Computed values

crystal  system  method  remark  X-ray absorption cross-section σ at O K-edge peak 1 of 2 [Mb]  O K-edge XAS peak cross-section (peak 2 of 2) [Mb]
amorphous InGaZnO4 (cooled at 270 K/ps)  mean spectrum of 8 random O atoms, defect-free, quenched sample 4, 1 eV broadening, energy scale calibrated to ZnO's measured peak  r2SCAN with a full core hole  not checked against measurements; a learned potential made the glass  0.93  0.74